Simulation summary

compound, symmetry, system, theory, remark, result
a-TiO2 slab with 4.1 surface OH per nm², -, "reaction C2H5O* → C2H4 + O* + H* at a full inhibitor layer of ethanol (bound by EtOH + OH* → C2H5O* + H2O; 4.1 per nm²), supercell area of 1.46 nm²", transition-state theory on optB88-vdW//r2SCAN+rVV10, r2SCAN+rVV10 missed its lab check on layers' densities and losses; one patch of a glass that a learned potential made, "Arrhenius E_a,fwd at 250 °C 1.52 eV; log10 of the first-order rate constant of the forward reaction in s⁻¹ at 250 °C -2.3; base-10 logarithm of the reverse rate coefficient in s⁻¹ at 250 °C -1.8; Arrhenius desorption energy E_des of the gaseous product, T = 250 °C 0.40 eV; log10 of the desorption rate constant of the gaseous product in s⁻¹ at 250 °C 11.2"
parallel bilayer of BN midway between Ab Bc and Ab Ca stacking, -, "under -4% biaxial strain, stacking listed bottom to top, anions in uppercase", rev-vdW-DF2, not checked against measurements; sensitive to the choice of valence shells, energy relative to Ab Bc stacking 3.52 meV per unit cell; d_int (distance between the layers' facing atomic planes) 3.308 Å
a-SiO2 slab with 4.1 surface OH per nm², -, "reaction O-[C3H9Si]* + MoO2Cl2 → O-MoOCl2(O[C3H9Si])* at a full inhibitor layer of (dimethylamino)trimethylsilane (bound by SiMe3(NMe2) + H* → SiC3H9* + C2H7N; 2.8 per nm²), 1.45 nm² slab cell, gas phase at 10 Pa", transition-state theory on r2SCAN+rVV10, not checked against measurements; an unconfirmed saddle; one patch of a glass that a learned potential made; the slab has a lower form; with estimated vibrations, log10 of the prefactor of the reaction from the adsorbed state in s⁻¹ at 400 °C 11.9; log10 of the rate constant from the adsorbed state in s⁻¹ at 400 °C 1.6
a-Al2O3 slab with 7.2 surface OH per nm², -, "butylamine adsorbed, supercell area of 1.11 nm²", ωB97M-V//r2SCAN+rVV10, not checked against measurements; one patch of a glass that a learned potential made; the slab has a lower form, ΔE_ads for the molecularly adsorbed state (negative = stable) -1.73 eV
low-density amorphous InGaZnO4 (5.24 g/cm³), -, "O atom (bonded to 3 In; 3.76 Å from the defect) at an O vacancy (charge +2; the missing O was bonded to 2 In and 1 Zn; nearest metals In at 2.0 Å, In at 2.1 Å, Zn at 2.3 Å, Ga at 3.1 Å and Zn at 3.2 Å)", DFT (r2SCAN), such values missed their lab check; a learned potential made the glass; includes a lasting rearrangement of the glass, ¹⁷O QCC (C_Q) 3.90 MHz; electric-field-gradient (EFG) asymmetry η 0.37
rock salt magnesium oxide, -, "Sn incorporated on the Mg sublattice (Sn_Mg), charge 0, atom: Mg with 6 O at 1.97 to 2.12 Å, 4.3 Å from the defect", r2SCAN ΔSCF, "such values missed their lab check, which had only other elements; the frozen core may make Mg's shifts 10 to 20% too large", Mg 2p binding energy shift with respect to the pristine bulk -0.34 eV; initial-state contribution to the Mg 2p core-level shift relative to the perfect crystal -0.24 eV; ΔE_B(Mg 2p) due to final-state effects (vs. the pristine host) -0.10 eV
gas-phase dissociative ionization e⁻ + GeF(dmamp) → Ge(dmamp)⁺ + F + 2 e⁻, -, dmamp: 1-dimethylamino-2-methyl-2-propoxo, ωB97M-V//ωB97X-D3(BJ), not checked against measurements, thermochemical onset at 0 K 10.89 eV
nickel digermanide (NiGe2), Cmce, "r²SCAN geometry, cell setting with c < b < a", DFT (PBEsol), -, Sharvin conductance per unit area through the (001) plane 0.657 ×10¹⁵ S/m²; Sharvin conductance per unit area through the (100) plane 0.392 ×10¹⁵ S/m²; Sharvin conductance per unit area through the (010) plane 0.654 ×10¹⁵ S/m²; Sharvin conductance per unit area through the (110) plane 0.630 ×10¹⁵ S/m²; Sharvin conductance per unit area through the (101) plane 0.637 ×10¹⁵ S/m²; Sharvin conductance per unit area through the (011) plane 0.691 ×10¹⁵ S/m²
fragmentation of a free SrO molecule into Sr⁺ + O⁻ by inelastic electron scattering, -, -, ωB97M-V//ωB97X-D3(BJ), not checked against measurements, thermochemical onset at 0 K 8.30 eV
molybdenum (Mo), Im-3m, "migration of the Cl interstitial, at the highest-energy saddle point for 3D diffusion, Cl coordinated by 5 Mo", DFT (r2SCAN), "rough, from a coarse k-mesh", trace of the relaxation volume tensor 19.7 Å3
clean (111) surface of copper, -, "tricarbonyl(trimethylenemethane)ruthenium adsorbed on a full inhibitor layer of pyridine (bound by pyridine → C5H4N* + ½ H2; 4.7 per nm²), supercell area of 1.48 nm²", r2SCAN+rVV10, -, "nearest-neighbour distance from the molecule's C to inhibitor H 2.62 Å; Δz of the precursor's Ru from the undisturbed layer's top heavy atom, positive above it 3.7 Å; net Bader charge of the adsorbed molecule -0.01 e"
H-covered Si(001)-2×1, -, "neutral Bi atom on Si's site, 2.36 nm² cell", HSE06-D3(BJ)//r2SCAN+rVV10, "its electronic state is in doubt; its k-points omit Γ, so the gap may be too wide", "theoretical gap of the thin slab with its surface states (with Bi in the ninth atomic layer) 0.14 eV; highest occupied level of the slab (with Bi in the ninth atomic layer, relative to vacuum) -3.69 eV; lowest unoccupied level of the slab (with Bi in the ninth atomic layer, relative to vacuum) -3.55 eV"
AlZr3, Pm-3m, interstitial Cl atom (Cl_i), DFT (r2SCAN), not checked against measurements, "ΔE_f relative to the most stable Cl site (Zr-rich limit set by E_f = 0 for a native defect) 0.63 eV; ΔE_f relative to the most stable Cl site (Al-rich limit set by E_f = 0 for a native defect) 0.41 eV; formation energy relative to the most stable Cl site, at the midpoint of the chemical potential range 0.20 eV"
TiSi, Pnma, "F trapped at a vacancy of Si, F next to 3 Ti", RPBE on rescaled r2SCAN geometries, not checked against measurements, "vacancy trapping energy of interstitial fluorine neglecting zero-point energy (positive when trapping is favorable) 3.33 eV; F–vacancy binding energy (relative to interstitial F, positive for attraction, with r2SCAN ZPE correction) 3.35 eV"
"a-SiOₓ (x = 1.75, Si40O70 model)", -, "reaction Si-O + H2O → Si-OH + H-O of one molecule with one Si-O bond, 3-bond average, typical sites", r2SCAN on r2SCAN+rVV10 geometries, the same calculation in r2SCAN+rVV10 missed its lab check on reaction energies; the glass is a bond-switching model, energy of the product minus that of the free molecule plus the empty glass 0.79 eV
planar-constrained hexagonal h-GaN with 8.33% of the cations replaced by Ca and 8.33% by Zr, -, "fully relaxed, single Ga40Ca4Zr4N48 SQS", r2SCAN+rVV10, -, "Q_Bader(Ga), mean 1.67 e; Q_Bader(Ca), mean 1.42 e; Q_Bader(Zr), mean 2.33 e; Q_Bader(N), mean -1.71 e"
[Ti(OH)4(H2O)2](aq) + HCO3⁻(aq) + H⁺(aq) ⇌ [Ti(HCO3)(OH)3(H2O)2](aq) + H2O, -, "ligand, in any protonation state: carbonate", PBE0-D3(BJ)/SMD//B3LYP-D4 with no outer waters and a literature proton hydration energy, "not checked against measurements, and ωB97M-V/SMD's mean absolute error on binding constants is 8.1 log units", log_10 K (25 °C) 10.4
a-InGaZnO (In:Ga:Zn = 5:1:6) with one O atom replaced by N, -, "O site originally coordinated by three Zn at 1.94, 1.97 and 2.03 Å and one In at 2.10 Å", hybrid DFT (HSE06), "a learned potential made the glass; not checked against measurements, and a related check on crystals missed; the RPA puts such levels lower in energy; one site in one model", (−/+) defect level below the bottom of the conduction band 0.40 eV
regular Si–Si bond near the Si(001)/Si4O5N2 interface, -, "1.0 Å inside Si, measured from interface 1, 1 O + 3 Si bonded", hybrid DFT (HSE06), one site in one model; one charge is only metastable; this method missed its lab check, "thermodynamic charge-state transition energy (+2/0) from the top of the silicon valence band -0.66 eV; trap depth below the Si conduction band, +2/0 transition 1.79 eV; (+2/0) charge transition level above the a-Si4O5N2 VBM 1.83 eV; separation between the amorphous Si4O5N2 conduction-band edge and the +2/0 trap level, E_C − E_t 4.17 eV"
the aqueous cleavage of the B-O bond of B(OH)2-OSi(OH)3 (a cluster model of borosilicate glass) by H2SO4, -, "3 further explicit waters, etchant at 1 mol/L, its parts already together, associative path", LC-ωPBE-D3(BJ)/SMD//B3LYP-D4, this method missed its lab check, "ΔG(separated reactants → reactant complex) at 25 °C 20.9 kJ mol⁻¹; ΔG(separated reactants → TS1) for B-O formation with 2 H transfers at 25 °C 58.6 kJ mol⁻¹; Gibbs free energy of the first intermediate (adduct) relative to the separated reactants at 25 °C 30.6 kJ mol⁻¹; free energy of the second transition state (2 hydrogen transfers) with respect to the isolated reactants at 25 °C 44.9 kJ mol⁻¹; G_rel of intermediate 2 (adduct, 25 °C, reference: reactants at infinite separation) 44.6 kJ mol⁻¹; G(TS3, B-O breaking) − ΣG(isolated reactants) at 25 °C 61.9 kJ mol⁻¹"
"Si(111), with one Cl on each top Si atom, after adsorbing 5.2 Cl per nm²", -, 1.15 nm² cell, r2SCAN+rVV10, "a rebuilt layer, which a real surface needn't reach", Q_Bader (mean) of added Cl bound to 1 Si -0.76 e; average Cl–Si distance for added Cl with 1 bonded Si neighbours 2.079 Å
"breaking of the Si-N bond in a cluster model of SiCN, Si(OH)3-NHSi(CH3)3, on reaction with H3PO4 in the aqueous phase", -, "1 M etchant, 3 more waters treated explicitly, associative channel", PBE0-D3(BJ)/SMD//B3LYP-D4, this method missed its lab check, ΔG(separated reactants → reactant complex) at 25 °C -6.3 kJ mol⁻¹; ΔG of TS1 for Si-O bond formation at 25 °C with respect to the separate reactants 11.6 kJ mol⁻¹; Gibbs free energy of the intermediate (adduct) relative to the separated reactants at 25 °C -2.4 kJ mol⁻¹; free energy of the second transition state (Si–N bond breaking and hydrogen transfer) with respect to the isolated reactants at 25 °C 15.4 kJ mol⁻¹; Gibbs energy ΔG of the post-reactive complex relative to the reactants at infinite separation (25 °C) -70.6 kJ mol⁻¹
In2O3 in the amorphous state, -, "O atom (neighbours In at 2.01 Å (which has 6 O), In at 2.08 Å (5 O), In at 2.10 Å (5 O); 2.43 Å from the defect) at interstitial H (charge -1; as H on metal; nearest metals In at 1.8 Å, In at 1.9 Å, In at 3.2 Å, In at 3.3 Å and In at 3.4 Å)", r2SCAN ΔSCF, "not checked against measurements; a learned potential made the glass; usually not the lowest form at this charge; includes a lasting rearrangement of the glass; without the cell's charged background, about 0.2 eV higher per unit of positive charge", ΔE_B(O 1s) with respect to the pristine-film O average -0.55 eV
an O vacancy with added N near the interface of amorphous Al2O3 on amorphous InGaZnO4, -, 2.0 Å into the amorphous Al2O3 from interface 1, hybrid DFT (HSE06), one site in one model; a lower structure may be missing; includes a wider rearrangement of the stack; not checked against measurements, "energy of reaction for passivation, atoms referenced to N2 molecules, Fermi energy at midgap of a-InGaZnO4 (negative = exothermic) 1.94 eV; passivation reaction energy at the midgap Fermi level of amorphous InGaZnO4, NH3 consumed and 3/2 H2 formed (negative if exothermic) 3.06 eV"
Au2 cluster on Pt(111), -, no chemical reaction with the support, DFT (PBEsol), the same calculation in r2SCAN+rVV10 missed its lab check, energy of the heaped or upright form less the flat-lying form 1.44 eV
the aqueous cleavage of the Si-H bond of Si(GeH3)2(SiH3)-H (a cluster model of SiGe) by OH⁻, -, "3 further explicit waters, etchant at 1 mol/L, an alternative to the lowest path found, associative path", PBE0-D3(BJ)/SMD//B3LYP-D4, this method missed its lab check, activation free energy at 25 °C (largest rise from the reactants or any earlier minimum) 83.0 kJ mol⁻¹
a proton bound to O at the 180° domain wall on (100) in tetragonal PbTiO3, -, "with a and b clamped to SrTiO3, charge +1, defect at (0.5, 0.5, 0) of the non-polar parent's cell, one defect per 65 Å² of wall, wall moving held flat", LDA on r2SCAN+rVV10 geometries, "not checked against measurements; the path didn't fully converge; the true top may be higher; uncorrected for its images' field, which can attract the wall; may not be converged with the cell's length", "energy barrier for the DW to step through the point defect, easy direction of motion 0.188 eV; domain-wall step barrier through the defect, harder direction 0.189 eV; highest overall energy barrier for domain-wall motion past the defect in the easier direction 0.533 eV; highest overall energy barrier for domain-wall motion past the defect in the harder direction 0.535 eV"
reaction Ru(C6H6)(chd)* → Ru(chd)* + C6H6* on Ru(0001) precovered with 7.5 O per nm², -, "1.59 nm² cell, chd: 1,3-cyclohexadiene", harmonic transition-state theory on r2SCAN+rVV10//rev-vdW-DF2, "the same calculation in rev-vdW-DF2 missed its lab check on clean surfaces' barriers; any barrier to entering the layer is left out; DFT didn't follow the whole path; the saddle is mainly another motion than the bond's breaking; may be too fast, as any rise to the separated fragments isn't counted", "log10 γ (reaction probability per gas-phase collision with the surface, no blocking by the layer, 300 °C) -0.7"
substitutional H at the Si site 3.0 Å below the Co/Si-terminated CoSi(100) surface, -, "H sits at the side of the vacancy, whose formation is included", BEEF-vdW on rescaled rev-vdW-DF2 geometries, the same calculation in rev-vdW-DF2 missed its lab check on pure metals; the clean slab may be magnetic, "substitution energy (H taken from gaseous ½ H2, Si returned to solid Si) 2.30 eV"
MoBr2 on Si-terminated tetragonal MoSi2(112), -, -, RPBE//rev-vdW-DF2, the same calculation in rev-vdW-DF2 missed its lab check, "E_form (ref. Mo(s), HBr(g), H2(g)) -2.59 eV"
single Co impurity in OSG (SiCOH) with a CH3/Si ratio of 1, -, "charge state q = +2, electron chemical potential at midgap, average over the cells' most stable sites", DD-PBE0 on r2SCAN geometries, not checked against measurements; the glass is a bond-switching model, solution energy relative to a free cobalt atom -0.49 eV
formation of the CO⁺/FeBr2⁻ ion pair in electron collisions with free FeBr2(CO) molecules, -, -, PBE0-D3(BJ)//ωB97X-D3(BJ), not checked against measurements, thermochemical onset at 0 K 12.55 eV